We ran r²SCAN+rVV10+SOC on neutral Pb on the Se site (site 2 of 2) in orthorhombic Pb7Se4Te3 in Immm (28-atom supercell, elemental reference states) (remark: doubtful: it includes the strain energy of another functional's geometry) and found that its E_form is 2.24 eV.

We ran r²SCAN+rVV10 on a tetragonal Ni5Zn2As(100) slab in I4/mmm (3.6 Å thick film) and found that its mean density of states in a window of roughly ±0.2 eV centred on EF is 1.051 states/eV per atom.

When a tetragonal Sc5Bi4Te(100) slab in I4/m (9.3 Å thick film) is calculated with r2SCAN, the specific surface energy is 0.69 J m⁻².

We ran r2SCAN on Pb substituting for Al in In3AlAsSb3 in Amm2 (1 in 4) (remark: doubtful) and found that its substitutional energy is 1.22 eV.